Simulation summary

B4Hf3Ti (space group Cmmm) by MACE-MPA-0 (machine-learned potential) -> E_form -0.39 eV atom⁻¹
AlO6SbSr2 (space group Fm-3m), +1.5% strain applied along the [110] axis by PBE -> cell volume per atom 12.2 Å³ per atom